| Compound | Case | Theory | Remark | Desorption energy of the etch product [eV] |
|---|---|---|---|---|
| (100) HfF4 surface | reaction Hf(acac)4* → Hf vacancy + Hf(acac)4(g) at a top Hf atom (originally bonded to 6 F), 1.52 nm² cell | rev-vdW-DF2//r²SCAN+rVV10 | not checked against measurements; a state may be metastable; crowded by its periodic images | 2.48 |